Calculated properties

rhombohedral Br3 H4 N1 Sn1 (R3) by PBEsol (remark: doubtful: two programs disagree under PBEsol) -> low-frequency dielectric constant 17
trigonal Ba1 O2 Zn1 (P3<sub>1</sub>21), uniaxial strain ∥ [0001]: -1.2% by PBEsol -> low-frequency dielectric constant 14
monoclinic Ac1 Rb2 Te4 Y1 (P2/m) by PBEsol -> low-frequency dielectric constant 13
tetragonal As1 F5 Rb2 (I4mm) by PBEsol -> low-frequency dielectric constant 7
orthorhombic Cu1 K1 Se1 (Cmcm), keeping the KCuS lattice by r²SCAN+D3(BJ)-ATM -> low-frequency dielectric constant 6
cubic ordered Mg<sub>0.75</sub>Zn<sub>0.25</sub>Se (P-43m), at p = 10 GPa by r2SCAN -> low-frequency dielectric constant 7
BaSr5Si2O10 (Fmm2), -1.2% biaxial strain in the (001) plane by r2SCAN -> low-frequency dielectric constant 20
chalcopyrite ZnGeP2 (I-42d), +0.5% biaxial strain in the (110) plane by r2SCAN -> low-frequency dielectric constant 12; vs measured: unstrained ZnGeP2 (chalcopyrite, I-42d): static permittivity = 11.48
orthorhombic Au1 Cs1 Mg1 S2 (Cmme) by PBEsol -> low-frequency dielectric constant 11
monoclinic K1 O2 Rb1 Tl2 (Cm), biaxially strained by -2.4% in the (010) plane, cell otherwise fixed by r2SCAN -> low-frequency dielectric constant 9
4H-ZnS (P6<sub>3</sub>mc), uniaxial strain ∥ [11-20]: -2% by PBEsol -> low-frequency dielectric constant 9; vs measured: unstrained ZnS (phase not stated): static permittivity = 8.37 (298 K, at 10 kHz)
trigonal C2 Na1 Pt1 Rb1 (P3m1) by r2SCAN (remark: doubtful) -> low-frequency dielectric constant 15